formula  space group  system  functional  result
CoB  Pnma  Clᵢ defect  r²SCAN  change of the cell's net moment with one Cl atom added 0.14 μB
Ti₇HfMg₁₆O₃₂  C2  -  r2SCANh  computed band gap 5.0 eV